We ran r2SCAN+SOC on a neutral strontium-on-calcium antisite defect (Sr_Ca) (next to 4 Ba and 8 Ca) in Ba4Sr4Ca5 (space group P-1) (26-atom cell, from the pure elements) (remark: doubtful: it includes the strain energy of another functional's geometry) and found that its formation energy E_f is -0.03 eV.